Calculated properties

When interstitial H in amorphous In-Ga-Zn oxide (In:Ga:Zn = 1:1:2) (162-atom sample no. 2) is calculated with HISS + transition-state theory with r²SCAN prefactors (remark: a learned potential made the glass; the activation energy is too high, to judge by measurements), the activation energy of the defect's diffusivity at charge +1, 100 to 400 °C is 1.18 eV and the log D0 (base 10, D0 in cm²/s) from the Arrhenius relation D = D0 exp(-Ea/kT), q = +1, 100 to 400 °C is -2.3.

We ran r²SCAN + transition-state theory on V_O defect in amorphous Ga-Zn oxide, Ga/Zn = 1/2 (model 4 (156 atoms/cell)) (remark: a learned potential made the glass; not checked against measurements) and found that its activation energy of the defect's diffusivity at charge +2, 100 to 400 °C is 1.93 eV and its log D0 (base 10, D0 in cm²/s) from the Arrhenius relation D = D0 exp(-Ea/kT), q = +2, 100 to 400 °C is 0.8.

When V_O defect in amorphous In-Ga oxide, In/Ga = 1/1 (model 3 (180 atoms/cell)) is calculated with DD-PBE0 + transition-state theory with r²SCAN prefactors (remark: a learned potential made the glass; not checked against measurements; the highest saddle's energy is only estimated; corrected for the glass's own relaxation), the activation energy of the defect's diffusivity at charge +2, 100 to 400 °C is 1.64 eV and the log D0 (base 10, D0 in cm²/s) from the Arrhenius relation D = D0 exp(-Ea/kT), q = +2, 100 to 400 °C is -2.1.

We ran HISS + transition-state theory with r²SCAN prefactors on V_O in amorphous In-Ga-Zn-O (In:Ga:Zn = 3:2:1 at. ratio) (model 1 (174 atoms/cell)) (remark: a learned potential made the glass; not checked against measurements; the highest saddle's energy is only estimated) and found that its activation energy of the defect's diffusivity at charge +2, 100 to 400 °C is 1.85 eV and its log D0 (base 10, D0 in cm²/s) from the Arrhenius relation D = D0 exp(-Ea/kT), q = +2, 100 to 400 °C is 0.0.